DFT results

S substitution for Ti at the (113) TB of C54 TiSi2, one solute atom per 0.72 nm², with a the shortest axis and c the longest; r2SCAN (remark: not checked against measurements; the solute relaxes over 1 Å off that site); segregation energy from a substitutional site in bulk TiSi2 (negative if bound) (most stable site) -2.29 eV